At the HSE06 on r2SCAN+rVV10 geometries level, a free-standing (010) slab of polar orthorhombic (Pca21) ZrO2 with 3 cation layers (uncapped clean surfaces, c-axis polar) (remark: not checked against measurements; it may have no barrier to the lower form; only metastable; the k-mesh can miss a band edge) shows an ionisation energy (face with the higher vacuum level) of 8.09 eV, an ionisation energy (face with the lower vacuum level) of 7.74 eV, an electron affinity (face with the higher vacuum level) of 3.29 eV, an electron affinity (face with the lower vacuum level) of 2.93 eV and a calculated band gap (counting any surface states) of 4.80 eV. According to one-shot HSE06 on r2SCAN+rVV10 orbitals and geometries, a free-standing (100) slab of polar orthorhombic (Pca21) Hf0.5Zr0.5O2 with 6 cation layers (P along c, Hf and Zr ordered on alternate planes, Cl substituted for 1 O per 26 Å² on each face, 2 Cl per O removed) (remark: not checked against measurements; the k-mesh can miss a band edge) has an ionisation energy (polarization's positive face) of 8.70 eV, an ionisation energy (polarization's negative face) of 9.01 eV, an electron affinity (polarization's positive face) of 4.30 eV, an electron affinity (polarization's negative face) of 4.61 eV and a calculated band gap (counting any surface states) of 4.40 eV. At the one-shot HSE06 on r2SCAN+rVV10 orbitals and geometries level, an m-HfO2 (-101) slab in vacuum (P21/c, 8 cation layers) (with 3 NH in place of 3 O per face in a 35 Å² surface unit cell) (remark: not checked against measurements; sensitive to the arrangement of H; the k-mesh can miss a band edge) shows an ionisation energy (mean of both faces) of 5.36 eV, an electron affinity (mean of both faces) of 0.73 eV and a calculated band gap (counting any surface states) of 4.63 eV. At the r2SCAN+rVV10 level, an unsupported monoclinic θ-Al2O3(001) film (C2/m, 6 cation layers) (1 H2O adsorbed per side per 34 Å², (2×1) surface unit cell, indices of the 11.8 × 2.9 × 5.6 Å bulk cell) (remark: not checked against measurements; sensitive to the arrangement of H; the k-mesh can miss a band edge) shows an ionisation energy (mean of both faces) of 6.55 eV, an electron affinity (mean of both faces) of 2.07 eV and a calculated band gap (counting any surface states) of 4.48 eV. At the r2SCAN+rVV10 level, an unsupported GaN(100) film (NaCl structure, Fm-3m, 6 cation layers) (clean slab) (remark: the same calculation in HSE06 missed its lab check; the k-mesh can miss a band edge) shows an ionisation energy (from the bulk band edge, mean of both faces) of 4.88 eV. At the one-shot HSE06 on r2SCAN+rVV10 orbitals and geometries level, an unsupported MgO(100) film (NaCl structure, Fm-3m, 7 cation layers) (clean surface, 3×3 supercell) (remark: not checked against measurements; the k-mesh can miss a band edge) shows an ionisation energy (mean of both faces) of 6.25 eV, an electron affinity (mean of both faces) of 1.16 eV and a calculated band gap (counting any surface states) of 5.09 eV. At the one-shot HSE06 on r2SCAN+rVV10 orbitals and geometries level, a free-standing (100) film of 6 cation layers cut from body-centred tetragonal (P42/mnm) AlN (indices defined for lattice constants 5.3, 5.3, 3.1 Å, nothing adsorbed) (remark: not checked against measurements; the k-mesh can miss a band edge) shows an ionisation energy (mean of both faces) of 6.42 eV, an electron affinity (mean of both faces) of 1.99 eV and a calculated band gap (counting any surface states) of 4.43 eV. According to one-shot HSE06 on r2SCAN+rVV10 orbitals and geometries, a free-standing (101) film of 6 cation layers cut from tetragonal (P42/nmc) Hf0.5Zr0.5O2 (indexed on a 3.6 × 3.6 × 5.2 Å cell, Hf and Zr in alternate planes, bare, doped with 1 Ge for Hf per 45 Å² cell, dopants in the middle layers) (remark: not checked against measurements; the k-mesh can miss a band edge) has an ionisation energy (face with the higher vacuum level) of 7.92 eV, an ionisation energy (face with the lower vacuum level) of 7.87 eV, an electron affinity (face with the higher vacuum level) of 2.56 eV, an electron affinity (face with the lower vacuum level) of 2.50 eV and a calculated band gap (counting any surface states) of 5.36 eV.